First-principles data

Crystal, Method, Remark, Result
amorphous (HfO₂)₀.₆(ZrO₂)₀.₃₃(SrO)₀.₀₇, r²SCAN+rVV10, a learned potential made the glass; this method failed its lab check; its conductivities tend to be low, Allen-Feldman thermal conductivity at room temperature 0.846 W/(m K); thermal diffusivity a (T = 300 K) 0.339 mm²/s
amorphous Si54Na30B16 oxide, r²SCAN+rVV10, a learned potential made the glass, volumetric mass density 2.26 g/cm3